First-principles data

Within r²SCAN, ordered Cs0.5K0.5ClF [P4/mmm, No. 123] (remark: without LO-TO splitting) is found to have a highest Γ-point phonon frequency of 433 cm-1.

LiNbTe2 [P6_3/mmc, No. 194] was studied in r²SCAN (remark: without LO-TO splitting), where its highest Γ-point phonon frequency equals 333 cm-1.

Within HSE06, alumotantite (AlTaO4) (remark: without LO-TO splitting) is found to have a highest Γ-point phonon frequency of 879 cm-1.

Cs12Zr6AsF33 [P1, No. 1] was studied in r²SCAN (remark: without LO-TO splitting), where its highest Γ-point phonon frequency equals 576 cm-1.

NaTlAl2Te4 [I422, No. 97] was studied in r²SCAN+rVV10 (remark: without LO-TO splitting), where its highest Γ-point phonon frequency equals 343 cm-1.

Within r²SCAN, ordered In0.5Ga1.5Se3 [P1, No. 1] (remark: without LO-TO splitting) is found to have a highest Γ-point phonon frequency of 283 cm-1.

Within r²SCAN, LiScS2 [Cmmm] (remark: without LO-TO splitting) is found to have a highest Γ-point phonon frequency of 312 cm-1.

Within r²SCAN+rVV10, Ba2ScPaO6 [Fm-3m, No. 225] (remark: without LO-TO splitting) is found to have a highest Γ-point phonon frequency of 787 cm-1.